r2SCAN meta-GGA predicts that TlIn$_{2}$H$_{3}$F$_{6}$ [C2/m] (remark: doubtful: the cell and its end members may not have kept one structure) has an enthalpy of mixing ΔH$_{mix}$ from the R-3m end members TlHF$_{2}$ and InHF$_{2}$ of -0.129 meV per atom.